First-principles data

[PET-OMat-S (machine-learned potential)] Cu2 N1 Sr4 in No. 139: bulk modulus K = 31 GPa
[PBEsol] Cs1 F6 Tc1 in No. 225: bulk modulus K = 11 GPa
[PET-OMAD-S (machine-learned potential)] Ta5V2 in R-3m: bulk modulus K = 173 GPa
[PBEsol] Al2 Ni1 Ti1 in No. 123: bulk modulus K = 139 GPa
[MACE-MPA-0 (machine-learned potential)] Br5 Cl1 Cs2 Ru1 in No. 107: bulk modulus K = 11 GPa
[PET-OMAD-S (machine-learned potential)] Al3 Y1 in No. 166: bulk modulus K = 80 GPa
[PBEsol] Ag1 Cu2 Rb1 Se1 Te1 in No. 8: bulk modulus K = 16 GPa
[PET-OMat-S (machine-learned potential)] Ba2 In1 Sn3 in No. 8: bulk modulus K = 30 GPa
[PET-OMat-S (machine-learned potential)] W3NbC2Si2 in P3m1: bulk modulus K = 225 GPa
[MACE-MPA-0 (machine-learned potential)] Al2 Hf3 Nb1 in No. 164: bulk modulus K = 144 GPa
[PET-MAD-S 1.6 (machine-learned potential)] Al1 Ir1 Mo3 Ti3 in No. 146: bulk modulus K = 179 GPa
[PBEsol] Al1 Ca1 Ir2 Zr1 in No. 119: bulk modulus K = 128 GPa
[PBEsol] Nb1 Ta1 W3 in No. 107: bulk modulus K = 270 GPa
[PBEsol] Fe4 Ru1 V1 in No. 216 (remark: doubtful): bulk modulus K = 237 GPa
[PBEsol] As4 Be1 Pb2 Zn1 in No. 121: bulk modulus K = 58 GPa
[PBEsol] Al3 Cu1 Ni2 Y3 in No. 189: bulk modulus K = 98 GPa
[PET-OMAD-S (machine-learned potential)] Au1 Li5 O2 Te1 in No. 123: bulk modulus K = 47 GPa
[PBEsol] As4 Ga1 In4 Sb1 in No. 119: bulk modulus K = 54 GPa
[SevenNet-l3i5 (machine-learned potential)] La1 Sc2 Zn1 in No. 123: bulk modulus K = 46 GPa
[PET-MAD-S 1.6 (machine-learned potential)] CaNbP in P4/nmm: bulk modulus K = 92 GPa
[PET-OMAD-S (machine-learned potential)] Cu1 Ga1 Sn1 in No. 216: bulk modulus K = 73 GPa
[PET-OMAD-S (machine-learned potential)] Hf1 Mo1 Nb2 in No. 123: bulk modulus K = 142 GPa
[LDA] Lu6 O2 Pb3 in No. 139: bulk modulus K = 89 GPa
[PBEsol] GaSi2Ge in R3m: bulk modulus K = 78 GPa
[PBEsol] O3 Si1 Zn1 in No. 167: bulk modulus K = 126 GPa [measured: O3 Si1 Zn1 (clinopyroxene P21/c): bulk modulus 68 GPa (high-pressure phase)]
[MACE-MPA-0 (machine-learned potential)] Cr1 Fe2 N1 Zn1 in No. 123: bulk modulus K = 145 GPa
[GFN1-xTB (tight binding)] Sn3Si5 in I-42m: bulk modulus K = 74 GPa
[MACE-MPA-0 (machine-learned potential)] Hf1 Mg3 N6 Zr2 in No. 12: bulk modulus K = 164 GPa
[PBEsol] Y2Sc3In2N7 in R3m: bulk modulus K = 189 GPa
[MACE-MPA-0 (machine-learned potential)] Cu2 In3 La1 in No. 191: bulk modulus K = 70 GPa
[optB88-vdW] Al1 Cd1 Sb1 Se1 in No. 160: bulk modulus K = 47 GPa
[SevenNet-0 (machine-learned potential)] Al4 Fe1 Ru3 in No. 123: bulk modulus K = 158 GPa